Q: What does r²SCAN give for LaYTc4Si4 (P4/mmm)?
A: The ρ_calc is 6.84 g/cm³, the decomposition energy (negative if stable) is 39 meV/atom, the E_coh is 5.82 eV per atom and the electronic DOS g(EF) is 0.75 per eV per atom.

Task: estimate the r²SCAN result for ordered K0.5Li0.5F (Pnma, no. 62).
Answer: ρ_calc 2.47 g/cm³ and E_coh 4.04 eV per atom

Task: estimate the r²SCAN+rVV10 result for beta-brass (ZnCu).
Answer: ρ_calc 8.72 g/cm³, decomposition energy (negative if stable) 1 meV/atom, E_coh 3.02 eV per atom and electronic DOS g(EF) 0.23 per eV per atom
When it is measured, the density is 8.32 g/cm³ (zhanghengite, calculated from X-ray cell).

Task: estimate the r²SCAN result for CdCuLiS2 (P3m1, no. 156).
Answer: ρ_calc 4.50 g/cm³

Task: estimate the r²SCAN result for Co2UPa (Pmma, no. 51).
Answer: ρ_calc 13.54 g/cm³, decomposition energy (negative if stable) 90 meV/atom, E_coh 5.40 eV per atom and electronic DOS g(EF) 1.12 per eV per atom

Task: estimate the r²SCAN result for Yb4As2O (I4/mmm, no. 139).
Answer: ρ_calc 9.28 g/cm³, decomposition energy (negative if stable) 22 meV/atom, E_coh 4.28 eV per atom and electronic DOS g(EF) 0.14 per eV per atom

Q: What does r²SCAN give for Pd2MgPr (P4/mmm, no. 123)?
A: The ρ_calc is 7.88 g/cm³ and the electronic DOS g(EF) is 0.406 per eV per atom.

Task: estimate the r²SCAN+rVV10 result for Ga7Sb5Se2I2 (Imm2, no. 44).
Answer: ρ_calc 5.21 g/cm³, decomposition energy (negative if stable) 26 meV/atom and E_coh 3.06 eV per atom

Task: estimate the optB86b-vdW result for SnI2 (Cmcm).
Answer: ρ_calc 5.01 g/cm³
When SnI2 (monoclinic, C2/m) is measured, the density is 5.28 g/cm³.

Q: What does r²SCAN give for SnGa2BaSe6 (P1, no. 1) (spin polarisation off)?
A: The ρ_calc is 5.03 g/cm³ and the E_coh is 3.61 eV per atom.
In experiments on SnGa2BaSe6 (trigonal, R3), the density is 5.253 g/cm³ (153 K, X-ray density).

Q: What does r²SCAN give for SnV3 (Pm-3n, no. 223)?
A: The ρ_calc is 7.10 g/cm³, the E_coh is 4.47 eV per atom and the electronic DOS g(EF) is 0.18 per eV per atom.

Q: What does r²SCAN give for PbTl2S2 (R-3m, no. 166)?
A: The ρ_calc is 7.65 g/cm³, the decomposition energy (negative if stable) is -1 meV/atom and the E_coh is 3.11 eV per atom.

Task: estimate the r²SCAN+rVV10 result for BiSI (P4/nmm, no. 129).
Answer: ρ_calc 6.23 g/cm³ and E_coh 2.71 eV per atom
As measured, BiSI (Pnma) has a density of 6.87 g/cm³ (298 K, X-ray).

Task: estimate the r²SCAN result for Na3Ge3AsP2 (R3m, no. 160).
Answer: ρ_calc 3.46 g/cm³ and decomposition energy (negative if stable) 34 meV/atom

Task: estimate the rev-vdW-DF2 result for ordered GeI0.5Cl3.5 (Cm, no. 8).
Answer: ρ_calc 2.72 g/cm³

Q: What does r²SCAN+D4 give for TaIBr2F6 (C2, no. 5)?
A: The ρ_calc is 4.08 g/cm³ and the decomposition energy (negative if stable) is 15 meV/atom.